Computed values

According to PET-MAD-S 1.6 (machine-learned potential), Al4InNPAs3 (#8) has a ΔE_f of -0.6 eV per atom. According to HSE06, Ga5N2P2As (#160) has a ΔE_f of -0.2 eV per atom. At the PET-MAD-S 1.6 (machine-learned potential) level, Au2Si (#225) shows a ΔE_f of 0.1 eV per atom. According to vdW-DF-cx, V8NiPd2Pt (#12) (remark: doubtful: it includes the strain energy of another functional's geometry) has a ΔE_f of -0.2 eV per atom. According to rSCAN, CsInBr2 (C2/c) (remark: doubtful: it includes the strain energy of another functional's geometry) has a ΔE_f of -1.4 eV per atom. According to OFR2, SrCaZnGa (#216) has a ΔE_f of -0.3 eV per atom. According to r2SCAN-L, ZrHf2B6 (#191) has a ΔE_f of -1.0 eV per atom. According to r²SCAN, Rb4AuICl2 (#10) has a ΔE_f of -1.6 eV per atom. At the MS-PBEl level, Cr2Ta2C3 (#12) (remark: doubtful: it includes the strain energy of another functional's geometry) shows a ΔE_f of -0.3 eV per atom. According to r²SCAN, CaMgAu2 (P4/mmm) has a ΔE_f of -0.7 eV per atom. According to RPA@r2SCAN, HfV3N4 (#139) has a ΔE_f of -1.2 eV per atom. At the HSE06 level, Ba2Zn3 (#164) (remark: doubtful: it includes the strain energy of another functional's geometry) shows a ΔE_f of -0.1 eV per atom. According to r²SCAN, HfAg2Au (#139) has a ΔE_f of -0.1 eV per atom. According to HSE06, GaAl2BP4 (#156) has a ΔE_f of -0.4 eV per atom. According to PBEsol, NaLa2NbO6 (R3) has a ΔE_f of -3.0 eV per atom. At the r²SCAN level, V2GaC (#160) shows a ΔE_f of -0.6 eV per atom. According to PBEsol, V2Si (#140) has a ΔE_f of -0.5 eV per atom. According to r2SCAN+D3(BJ)-ATM, RbGeSbBr6 (#149) (remark: doubtful: it includes the strain energy of another functional's geometry) has a ΔE_f of -1.1 eV per atom. At the MS2 level, Cu3GeN (#221) shows a ΔE_f of 0.4 eV per atom. According to BEEF-vdW, BaTiP2O8 (P-3m1) has a ΔE_f of -2.8 eV per atom. According to PBEsol, Ba2Ag2S3O (#69) has a ΔE_f of -1.1 eV per atom. At the HSE06 level, Hg3S2Se (#160) (remark: doubtful: it includes the strain energy of another functional's geometry) shows a ΔE_f of -0.2 eV per atom. At the r²SCAN level, In3AlBi4 (P-4m2) shows a ΔE_f of -0.1 eV per atom. At the rVV10 level, TiSn3Te4S4 (P2/m) shows a ΔE_f of -0.4 eV per atom. According to SevenNet-0 (machine-learned potential), BeZn2Te3 (#9) has a ΔE_f of -0.4 eV per atom. According to r²SCAN, Ga2B2N3Sb (#160) has a ΔE_f of 0.0 eV per atom. At the r2SCAN+rVV10 level, SrNi2Si (#166) shows a ΔE_f of -0.5 eV per atom. According to LDA, RbKO (#166) (remark: doubtful: it includes the strain energy of another functional's geometry) has a ΔE_f of -1.2 eV per atom. At the LDA level, PtGe3Se4Te4 (#8) (remark: doubtful: it includes the strain energy of another functional's geometry) shows a ΔE_f of -0.1 eV per atom. At the MACE-MPA-0 (machine-learned potential) level, SnMg3O4 (#115) shows a ΔE_f of -2.3 eV per atom. According to RPA@r2SCAN, NaPbIrH6 (P3m1) has a ΔE_f of -0.1 eV per atom. At the r2SCAN+SOC level, Rb2Cd2SSe2 (C2/m) (remark: doubtful: it includes the strain energy of another functional's geometry) shows a ΔE_f of -1.1 eV per atom.